Simulation summary

r²SCAN+rVV10 run on Br₈Li₃Np (C2/m) finished: net magnetization = 0.00 μ_B/atom
r²SCAN+U run on LiFe(SeO4)2 (C2/m) finished: net magnetization = 0.00 μ_B/atom
r²SCAN+U run on CuF₇Tc (C2/c) finished: net magnetization = 0.00 μ_B/atom
r2SCAN run on TaMnIrZn (I-4m2) finished: net magnetization = 0.00 μ_B/atom